crystal & method & remark & result \\
\hline
bilayer with PbI₂ on top of GeBi₂Te₄ & r2SCAN+rVV10 with HSE06 band edges & - & conduction-band offset (PbI₂ minus GeBi₂Te₄) 0.436 eV \\
BiTeBr on WSi2N4 & r2SCAN+rVV10 with HSE06 band edges & unreliable, as it has next to no gap & conduction-band offset (BiTeBr minus WSi₂N₄) -2.750 eV \\
MoSi2N4 on PbI2 & r2SCAN+rVV10 with HSE06 band edges & - & conduction-band offset (MoSi₂N₄ minus PbI₂) 0.747 eV \\
Bi2Te3 on GeH & r2SCAN+rVV10 with HSE06 band edges & unreliable, as it has next to no gap & conduction-band offset (Bi₂Te₃ minus GeH) -1.927 eV \\
WS2 on BiTeCl & r2SCAN+rVV10 with HSE06 band edges & unreliable, as it has next to no gap & conduction-band offset (WS₂ minus BiTeCl) 2.016 eV \\
bilayer with Bi₂Te₂Se on top of antimonene & r2SCAN+rVV10 with HSE06 band edges & unreliable, as it has next to no gap & conduction-band offset (Bi₂Te₂Se minus antimonene) -1.618 eV \\
bilayer with PtSe₂ on top of BiClTe & r2SCAN+rVV10 with HSE06 band edges & - & conduction-band offset (PtSe₂ minus BiClTe) 0.478 eV \\
WSTe on PbI2 & r2SCAN+rVV10 with HSE06 band edges & - & conduction-band offset (WSTe minus PbI₂) 1.351 eV \\
BiITe on MoSe2 & r2SCAN+rVV10 with HSE06 band edges & - & conduction-band offset (BiITe minus MoSe₂) -0.926 eV \\
bilayer with arsenene on top of BiClTe & r2SCAN+rVV10 with HSE06 band edges & - & conduction-band offset (arsenene minus BiClTe) 0.999 eV \\
bilayer with HfSe₃ on top of PbI₂ & r2SCAN+rVV10 with HSE06 band edges & - & conduction-band offset (HfSe₃ minus PbI₂) -0.313 eV \\
Bi2Te2Se on MoS2 & r2SCAN+rVV10 with HSE06 band edges & - & conduction-band offset (Bi₂Te₂Se minus MoS₂) -0.972 eV \\
bilayer with WSSe on top of PbI₂ & r2SCAN+rVV10 with HSE06 band edges & - & conduction-band offset (WSSe minus PbI₂) 1.007 eV \\
bilayer with GaSe on top of Bi₂Te₂S & r2SCAN+rVV10 with HSE06 band edges & - & conduction-band offset (GaSe minus Bi₂Te₂S) 1.641 eV \\
bilayer with BiITe on top of PtSe₂ & r2SCAN+rVV10 with HSE06 band edges & - & conduction-band offset (BiITe minus PtSe₂) -0.705 eV \\
BiITe on ZrSSe & r2SCAN+rVV10 with HSE06 band edges & - & conduction-band offset (BiITe minus ZrSSe) 0.135 eV \\